Task: estimate the PBEsol0 result for Ba3Hf2PbO9 in P-3m1.
Answer: bulk modulus B 169 GPa